r2SCAN+rVV10 shifted to the HSE06 gap run on C3H9B3Cl9N3Si3 in R3c finished: refractive index at long wavelengths = 1.66, electronic permittivity = 2.77, refractive index at 589 nm = 1.68, birefringence at long wavelengths = 0.080, birefringence at 589 nm = 0.085, Abbe number = 49